cubic yttrium oxide, (Hf_Y–Hf_Y) defect complex, charge -1, spin 1/2, on the Y site with 6 O at a mean 2.28 Å and the Y site with 6 O at a mean 2.28 Å, about C1 symmetry, nucleus: O with 4 Y at 2.23 to 2.34 Å, 2.27 Å from the atom with the most spin
functional: hybrid DFT (HSE06)
¹⁷O Fermi contact term: -14.9 MHz
axial component of the ¹⁷O hyperfine tensor, (A∥ − A_iso)/2: -2.85 MHz
quadrupolar coupling constant χ of oxygen-17: -0.68 MHz
quadrupolar asymmetry parameter ηQ: 0.40
net spin within the atom's Voronoi cell: 0.055 electrons
Ns↑ − Ns↓ in the atom's PAW sphere: 0.002 electrons

wurtzite gallium nitride, (Mn_Ga–S_N) defect complex, total magnetic moment 4 μB for q = +1 and 5 μB for q = 0, metastable configuration at q = +1
functional: DD-r²SCAN
remark: such values missed their lab check
lattice relaxation energy in charge state +1, starting from the relaxed structure of charge state 0: 0.64 eV
Huang–Rhys factor on the q = +1 potential energy surface, starting from the q = 0 structure: 13
ħω_eff, charge state q = +1, along the +1/0 configuration coordinate: 45 meV
lattice relaxation energy in charge state 0, starting from the relaxed structure of charge state +1: 0.74 eV
Huang–Rhys factor on the q = 0 potential energy surface, starting from the q = +1 structure: 15
ħω_eff, charge state q = 0, along the +1/0 configuration coordinate: 45 meV

reaction Ru(tmm)(CO)3* → Ru(CO)3* + tmm* on Al-terminated RuAl(100) precovered with 16.1 H per nm², 1.61 nm² cell, tmm: trimethylenemethane
functional: r²SCAN+rVV10//rev-vdW-DF2
remark: the same calculation in rev-vdW-DF2 missed its lab check on clean surfaces' barriers; DFT didn't follow the whole path; the clean surface's value is doubtful; it binds differently on the clean surface
ETS(covered) − ETS(clean), both relative to the gas phase: -0.98 eV

bulk Al2O3 (R-3c), etch reaction 1/2 Al2O3(s) + 3 HCl(g) + 2 NMe3(g) → AlCl3(NMe3)2(g) + 1.5 H2O(g)
functional: rev-vdW-DF2//r²SCAN+rVV10
remark: only r2SCAN+rVV10 has a lab check's verdict
ΔE_overall per atom removed: -1.09 eV

Q³ α-cristobalite SiO₂(101) surface (4.9 SiOH nm⁻²), band of the Si-O stretch of OH bonded to Si (mixed with the motion of the slab's own bonds; the higher in wavenumber of 2 such; 3 modes per cell) at the reacting site before the step O-Hf(C5H5)2Cl* + H2O → O-Hf(C5H5)2(OH)* + HCl (earlier: HfCp2Cl2 binds at O-H and loses Cl as HCl), 1.6 nm² supercell
functional: r²SCAN+rVV10
remark: such values missed their lab check in r2SCAN+rVV10
mean harmonic wavenumber weighted by IR intensity: 955 cm⁻¹
harmonic frequency with H replaced by D: 935 cm⁻¹

amorphous In-Zn oxide (In:Zn = 1:1), O atom (bonded to 3 In and 2 Zn; to 2 In and 1 Zn without the defect; 3.65 Å from the defect) at interstitial H (charge -1; as a hydroxyl; nearest metals In at 2.6 Å, In at 2.7 Å, In at 3.2 Å, In at 3.2 Å and In at 3.4 Å)
functional: LAK on r²SCAN geometries
remark: such values missed their lab check; a learned potential made the glass; it may ionize in a larger cell; metals trap two of the electrons, and in HSE06 such forms are almost never as stable as charge +1
¹⁷O quadrupole coupling constant (C_Q): 2.48 MHz

H_i in a-InGaSnZnO (In:Ga:Sn:Zn = 2:1:1:2)
functional: HSE06 (relaxed in HSE06)
remark: a learned potential made the glass; probably too shallow; leaves out levels buried in the valence band
site-to-site standard deviation of the filled Kohn-Sham H level, q = -1: 0.18 eV

splitting of the Si–Si bond of the SiGe model cluster Si(OH)₃-Si(SiH₃)₂GeH₃ in water with HF₂⁻ as the etching species, 3 extra explicit H2O, [etchant] = 1 M, associative pathway
functional: PBE0-D3(BJ)/SMD//B3LYP-D4
remark: this method missed its lab check; the change with temperature is unreliable
log10 of the Eyring rate constant per bond (s⁻¹) at 80 °C and 1 M etchant: 4.7

hydroxylated monoclinic HfO2(-111), with 2.3 terminal OH and 2.3 bridging OH per nm², C atom (in C13H17Hf; bonded to H, 2 C and Hf; one of 8 alike) of the adsorbed product of the step O-H* + Hf(MeCp)2Me(OMe) → O-Hf(MeCp)2Me* + MeOH, coverage 0.76 per nm²
functional: PBEsol ΔSCF on r²SCAN+rVV10 geometries
remark: not checked against measurements; the product may have lower forms
core-level C 1s binding-energy shift (relative to C bonded to H, 2 C and Hf in gaseous Hf(MeCp)2Me(OMe), a mean over 4 such atoms): -0.32 eV

baddeleyite (zirconia), (Cl_O–Ge_Zr) defect complex, charge state 0, total spin 1/2, O site with CN = 3 (avg. O–Zr 2.09 Å), point group ≈ C1
functional: hybrid DFT (HSE06)
remark: this charge is never the stable one
total chlorine spin population: 0.09 electrons
total germanium spin population: 0.44 electrons
total oxygen spin population: 0.39 electrons
total zirconium spin population: 0.08 electrons

COOH* on Ir(111) at an EtCp precoverage of 1.2 nm⁻², 1.61 nm² surface supercell
functional: rev-vdW-DF2
remark: this method missed its lab check on clean surfaces; the clean surface's cell may differ in width
E_ads − E_ads(clean surface), positive if weaker: -0.08 eV

amorphous In-Ga-Zn oxide (In:Ga:Zn = 4:1:1), In atom (bonded to 4 O and 1 H; to 5 O without the defect; 2.14 Å from the defect) at an O vacancy holding two H (charge +2; as one H on metal and a hydroxyl; the missing O was bonded to 3 In; nearest metals In at 2.1 Å, In at 2.1 Å, In at 2.2 Å, In at 3.0 Å and In at 3.5 Å)
functional: DFT (r2SCAN)
remark: not checked against measurements; a learned potential made the glass; the structure isn't a minimum in HSE06; without the cell's charged background, about 0.2 eV higher per unit of positive charge; with the core hole its sign may differ
In 1s binding energy shift without final-state effects, relative to the In average in the defect-free film: 0.67 eV
initial-state indium 1s core-electron binding energy minus that of the same atom without the defect: 0.64 eV